Computed values

When K2ThGeSeS3 (Pm) is calculated with DFT-PBEsol, the calculated minimum vertical band gap is 1.867 eV.
When AlBN$_2$ (R3m) (+0.8% uniaxial deformation along [0001]) is calculated with DFT-HSE06, the calculated minimum vertical band gap is 5.389 eV.
As measured, Ga2O3 (β, C2/m) has a smallest direct gap of 4.9 eV (ARPES). We ran DD-r²SCANH on Rh2O3(II)-type gallium oxide and found that its calculated minimum vertical band gap is 5.473 eV.
When Cd$_2$HgS$_2$Te (Imm2) is calculated with DFT-HSE06, the calculated minimum vertical band gap is 0.826 eV and the m$_h$* (harmonic average over directions) is 0.224 m0.
We ran CAM-B3LYP on InGa$_2$AlSb$_4$ (P$\bar{4}$2m) (ε$_{biax}$ = +2% in the (001) plane, all other strains zero) and found that its calculated minimum vertical band gap is 2.458 eV, its total energy per atom referenced to zero strain is 8.618 meV atom⁻¹ and its average in-plane normal stress (+ tensile, − compressive) is 2.297 GPa.
We ran DFT (LDA) on gold(III) bromide (P$\bar{1}$) (pressure: 1.5 GPa) (remark: doubtful: the gap is so narrow that the bands may be crossed or inverted) and found that its calculated minimum vertical band gap is 0.300 eV.
When Y$_2$In$_3$Ga$_3$As$_8$ (P3m1) is calculated with DFT-HSE06, the calculated minimum vertical band gap is 0.600 eV.
When Na$_2$HgSiTe$_4$ (I$\bar{4}$2m) is calculated with DFT-HSE06, the calculated minimum vertical band gap is 1.417 eV.